Simulation summary

Calculations on cubic RhRb3H6 (Fm-3m, no. 225) with DFT-r2SCAN yield a formation energy from the elements of -0.40 eV atom⁻¹.
Calculations on tetragonal ZnCoTi2 (P4/mmm, no. 123) with DFT-r2SCAN yield a formation energy from the elements of -0.23 eV atom⁻¹.
With r2SCAN+D3(BJ), we obtain for CO2 phase III a CBM effective mass of 0.71 m_e.
Calculations on tetragonal TiHf3Ba4O11 (P4mm, no. 99) with DFT-PBEsol yield a formation energy from the elements of -3.22 eV atom⁻¹.